First-principles data

Task: estimate the revPBE result for hexagonal hafnium nitride HfN (P6₃/mmc) (+2.4% axial strain in the [0001] direction).
Answer: DOS near EF (about ±0.2 eV) 0.296 states/eV per atom, energy difference ΔE with respect to the unstrained lattice 9.950 meV/atom and uniaxial stress σ (positive in tension) 10.98 GPa

Q: What does LAK give for tetragonal lutetium cobalt manganese silicide LuCoMnSi₂ (I4̄m2)?
A: The DOS near EF (about ±0.2 eV) is 0.430 states/eV per atom, the spin polarisation near the Fermi level is 55.33 % and the largest local magnetic moment (spin contribution) is 3.003 μ_B.

Task: estimate the LDA (VWN) result for hexagonal TiCu intermetallic (P6̄m2).
Answer: DOS near EF (about ±0.2 eV) 1.083 states/eV per atom and average band velocity magnitude at EF 2.890 10⁵ m/s

Task: estimate the DFT-PBE result for hexagonal cobalt silicide Co₂Si (P6₃/mmc) (at p = 10 GPa).
Answer: DOS near EF (about ±0.2 eV) 0.864 states/eV per atom